Computed values

According to DFT (r2SCAN), lanthanum-site cobalt in A-La2O3 has a Bader charge of the Co atom (defect charge +4) of 1.73 e, a Bader charge of the Co atom (defect charge +3) of 1.66 e, a Bader charge of the Co atom (defect charge +1) of 1.71 e, a Bader charge of the Co atom (defect charge 0) of 1.56 e, a Bader charge of the Co atom (defect charge -1) of 1.25 e and a Bader charge of the Co atom (defect charge -2) of 0.71 e.